DFT results

According to r2SCAN, B at the Σ17 (410) symmetric tilt grain boundary ([001] tilt axis) in fcc Cu (replacing Cu at the most compressed boundary site, coverage of one solute atom per 0.79 nm²) (remark: this method missed its lab check) has a solute binding energy relative to an interstitial site in bulk Cu, negative if bound of -1.20 eV.